Simulation summary

compound; symmetry; case; method; remark; result
Ta4N3; I4/mmm; C_i, preferred site, C with 6 Ta nearest neighbors, CH4 as C source and H2 as by-product; r²SCAN; not checked against measurements; "solution energy (without zero-point energy) 0.95 eV; solution energy (with zero-point energy) 0.40 eV"
Ag; Fm-3m; Cl trapped at a vacancy, Cl next to 12 Ag, including the vacancy's formation, Cl taken from Cl2 gas; RPBE on rescaled r²SCAN geometries; not checked against measurements; "solution energy (without zero-point energy) 0.36 eV; solution energy (with zero-point energy from r2SCAN) 0.37 eV"
tantalum nitride; P-6m2; Ge_i; optB86b-vdW on r²SCAN geometries; "not checked against measurements; it pushes an atom of N off its site"; solution energy (against bulk Ge) 9.85 eV
IrAl; Pm-3m; Ge on Ir's site; r²SCAN; "not checked against measurements; the ideal crystal is unstable in this method"; solution energy (against bulk Ge and bulk Ir) 3.69 eV
niobium; Im-3m; Rh_Nb; optB86b-vdW on r²SCAN geometries; not checked against measurements; solution energy (against bulk Rh) -1.29 eV
zirconium nitride; Fm-3m; In_i; optB86b-vdW on r²SCAN geometries; "not checked against measurements; it pushes an atom of N off its site"; solution energy (against bulk In) 12.11 eV
Ta4N5; I4/m; V_Ta–B complex, B coordinated by 3 N, vacancy formation energy included, B from B2H6 releasing H2, removed Ta referenced to elemental Ta; r²SCAN+rVV10 on rescaled r²SCAN geometries; not checked against measurements; "solution energy (without zero-point energy) 2.94 eV; solution energy (with zero-point energy from r2SCAN) 2.64 eV"
NbB2; P6/mmm; V on Nb's site; RPBE on r²SCAN geometries; not checked against measurements; solution energy (against bulk V and bulk Nb) 0.21 eV
amorphous InGaZnO4 network; -; one N2 molecule, min.-energy site, 1 cell, d(center–nearest atom) = 2.47 Å in pristine glass, min. contact d(N···Zn) = 2.47 Å; PBE0-D3(BJ) on r²SCAN+rVV10 geometries; "not checked against measurements; a learned potential made the glass"; solution energy (from the free gas, negative if bound) 0.54 eV
diniobium nitride; P-31m; Ga_Nb, chemical-potential range limited by precipitation of the pure elements or by vacancies forming spontaneously, without other compounds as competing phases; r²SCAN; not checked against measurements; "solution energy (Nb-rich, Ga from bulk Ga) 2.30 eV; solution energy (N-rich, Ga from bulk Ga) 0.72 eV"
NbSi2; P6222; Bi on Si's site; optB86b-vdW on r²SCAN geometries; not checked against measurements; solution energy (against bulk Bi and bulk Si) 2.79 eV
Ti3SiC2; P63/mmc; Nb on Ti's site, the lowest of the inequivalent sites; RPBE on r²SCAN geometries; not checked against measurements; solution energy (against bulk Nb and bulk Ti) 0.30 eV
RuTi; Pm-3m, #221; K-on-Ti substitution; PBEsol on r²SCAN geometries; "not checked against measurements; may not be converged with the cell's size"; solution energy (against bulk K and bulk Ti) 6.61 eV
Ti5Si3; P63/mcm; interstitial Cd; r²SCAN; "not checked against measurements; it pushes an atom of Si off its site"; solution energy (against bulk Cd) 2.52 eV
HfN; Fm-3m; Cl trapped at a vacancy of N, Cl next to 6 Hf and 12 N, including the vacancy's formation, Cl taken from HCl with release of H2, removed N referred to the pure element; PBEsol on rescaled r²SCAN geometries; not checked against measurements; "solution energy (without zero-point energy) 6.07 eV; solution energy (with zero-point energy from r2SCAN) 6.09 eV"
ditantalum nitride; P-31m; Os_N, most favorable crystallographically distinct site, rich conditions limited only by the pure elements or spontaneous vacancies, no other intermetallics or compounds included; r²SCAN; not checked against measurements; "solution energy (Ta-rich, Os from bulk Os) 5.03 eV; solution energy (N-rich, Os from bulk Os) 8.12 eV"
nickel monosilicide; Pnma; V_Si–C complex, C coordinated by 5 Ni, vacancy formation energy included, C from CH4 releasing H2, removed Si referenced to elemental Si; RPBE on rescaled r²SCAN geometries; not checked against measurements; "solution energy (without zero-point energy) 4.70 eV; solution energy (with zero-point energy from r2SCAN) 4.13 eV"
molybdenum disilicide; I4/mmm; Os_Si; optB86b-vdW on r²SCAN geometries; "not checked against measurements; may not be converged with the cell's size"; solution energy (against bulk Os and bulk Si) 3.85 eV
ditungsten carbide; P-31m; O_i, lowest-energy site, O coordinated by 4 W and 3 C, O from H2O with H2 as by-product; RPBE on rescaled r²SCAN geometries; not checked against measurements; "solution energy (without zero-point energy) 2.55 eV; solution energy (with zero-point energy from r2SCAN) 2.36 eV"
molybdenum phosphide; P-6m2; V_Mo–F complex, F coordinated by 2 Mo and 4 P, vacancy formation energy included, F from HF releasing H2, removed Mo referenced to elemental Mo; RPBE on rescaled r²SCAN geometries; not checked against measurements; "solution energy (without zero-point energy) 4.07 eV; solution energy (with zero-point energy from r2SCAN) 4.03 eV"
nickel interstitial in amorphous As2Se3; -; charge state q = +3, electron chemical potential at midgap, average over the cells' most stable sites; DD-PBE0 on r²SCAN geometries; "not checked against measurements; a learned potential made the glass; charge or spin leaves the guest in some cells; an electronic state is unsure; the guest binds to a flaw of the glass in some cells"; solution energy (against a free Ni atom) -2.43 eV
TiAlN2; I4_1/amd; Cd_N, alloy with an ordered atomic arrangement; RPBE on r²SCAN geometries; not checked against measurements; solution energy (against bulk Cd and N2) 11.55 eV
tungsten mononitride; Pm-3m; V_W–Ar complex, Ar at W vacancy, 3 W and 7 N neighbours, host N displaced off lattice sites, vacancy formation included, Ar gas and elemental W references; r²SCAN; not checked against measurements; "solution energy (without zero-point energy) 7.46 eV; solution energy (with zero-point energy) 7.51 eV"
TiAl; P4/mmm; Br trapped at a vacancy of Ti, Br next to 4 Ti and 8 Al, including the vacancy's formation, Br taken from Br2 gas, removed Ti referred to the pure element; PBEsol on rescaled r²SCAN geometries; "not checked against measurements; run without spin, though r2SCAN would give the crystal moments"; "solution energy (without zero-point energy) 1.67 eV; solution energy (with zero-point energy from r2SCAN) 1.68 eV"